HSE06-D3(BJ)//r2SCAN+rVV10 gives the reaction O-[C3H9Si]* + Y(MeCp)3 → O-Y(MeCp)2* + [C3H9Si]MeCp (Y(MeCp)3 = tris(methylcyclopentadienyl)yttrium) at a full inhibitor layer of (dimethylamino)trimethylsilane (bound by SiMe3(NMe2) + H* → SiC3H9* + C2H7N; 2.5 per nm²), less one molecule per cell, on a-HfO2 slab with 6.7 surface OH per nm² (1.19 nm² cell) (remark: not checked against measurements; a higher saddle may lie on the way; a spectator ligand has slipped on or left its metal; one patch of a glass that a learned potential made) a saddle-point energy relative to the isolated reactants of 2.48 eV and an energy barrier with respect to the adsorbed state of 3.73 eV.